Q: What does DFT-PBEsol give for a single tantalum atom on the (110) face of aluminum (remark: the same calculation in r2SCAN+rVV10 missed its lab check on metal adatoms; the adatom is metastable, as it's lower once it enters or rearranges the surface)?
A: The adsorption energy relative to the free atom (negative = bound) is -6.895 eV.

Q: What does DFT-PBEsol give for a single Mn adatom on Cu(111) under 3% of biaxial tension (remark: the same calculation in r2SCAN+rVV10 missed its lab check on metal adatoms)?
A: The adsorption energy relative to the free atom (negative = bound) is -2.862 eV.

Task: estimate the DFT-PBEsol result for W/Ir(2 ML)/Ru(0001) (single adatom, pseudomorphic film) (remark: the same calculation in r2SCAN+rVV10 missed its lab check on metal adatoms; the added element's arrangement is assumed).
Answer: adsorption energy relative to the free atom (negative = bound) -7.819 eV

Task: estimate the rev-vdW-DF2 result for a single Bi atom adsorbed on monolayer 1T-ZrS2 (remark: the same calculation in r2SCAN+rVV10 missed its lab check on metal adatoms).
Answer: adsorption energy relative to the free atom (negative = bound) -1.068 eV

Task: estimate the DFT-PBEsol result for a single gold atom on the (110) face of silver (remark: the same calculation in r2SCAN+rVV10 missed its lab check on metal adatoms).
Answer: adsorption energy relative to the free atom (negative = bound) -3.587 eV

Q: What does rev-vdW-DF2 give for an isolated Al adatom on graphene under 3% biaxial tensile strain (remark: the same calculation in r2SCAN+rVV10 missed its lab check on metal adatoms)?
A: The adsorption energy relative to the free atom (negative = bound) is -1.343 eV.

Q: What does RPBE give for a single rhenium atom on the (111) face of rhodium (remark: the same calculation in r2SCAN+rVV10 missed its lab check on metal adatoms)?
A: The adsorption energy relative to the free atom (negative = bound) is -4.596 eV.

Q: What does DFT-PBEsol give for an adsorbed Mn monomer on the p(2×2) buckled-dimer phase of clean Si(100) (remark: the same calculation in r2SCAN+rVV10 missed its lab check on metal adatoms; the adatom is metastable, as it's lower once it enters or rearranges the surface; functionals disagree on its spin)?
A: The adsorption energy relative to the free atom (negative = bound) is -3.614 eV.

Task: estimate the RPBE result for a lone W adatom on the Pt-alloyed Mo(110) surface, with Pt in 25% of top-layer sites (remark: the same calculation in r2SCAN+rVV10 missed its lab check on metal adatoms; the added element's arrangement is assumed).
Answer: adsorption energy relative to the free atom (negative = bound) -6.219 eV

Q: What does r2SCAN+rVV10 give for an isolated Pt adatom on Ir(111) under 3% biaxial compressive strain (remark: this method missed its lab check on metal adatoms)?
A: The adsorption energy relative to the free atom (negative = bound) is -5.072 eV.

Task: estimate the r2SCAN+rVV10 result for a single Sn adatom on Au(100) (remark: this method missed its lab check on metal adatoms).
Answer: adsorption energy relative to the free atom (negative = bound) -4.368 eV

Q: What does r2SCAN+rVV10 give for a single Si adatom on W(211) (remark: not checked against measurements; the program warned about an electronic state; the slab's magnetism may be an artefact)?
A: The adsorption energy relative to the free atom (negative = bound) is -6.511 eV.

Q: What does DFT-PBEsol give for a single V adatom on monolayer 1T-SnS2 (remark: the same calculation in r2SCAN+rVV10 missed its lab check on metal adatoms)?
A: The adsorption energy relative to the free atom (negative = bound) is -5.341 eV.

Q: What does r2SCAN+rVV10 give for a single Pb adatom on bare α-Al2O3(0001) (remark: this method missed its lab check on metal adatoms)?
A: The adsorption energy relative to the free atom (negative = bound) is -1.699 eV.

Task: estimate the rev-vdW-DF2 result for an isolated Nb adatom on the bare MgO(100) surface (remark: the same calculation in r2SCAN+rVV10 missed its lab check on metal adatoms).
Answer: adsorption energy relative to the free atom (negative = bound) -1.654 eV

Q: What does DFT-PBEsol give for one Ru atom coadsorbed with 0.25 monolayer of Cl on Pt(111) (remark: the same calculation in r2SCAN+rVV10 missed its lab check on metal adatoms; a lower site may have been missed; the adatom is metastable, as it's lower once it enters or rearranges the surface; functionals disagree on its spin; the clean slab's structure differs between functionals; the added element's arrangement is assumed)?
A: The adsorption energy relative to the free atom (negative = bound) is -6.915 eV.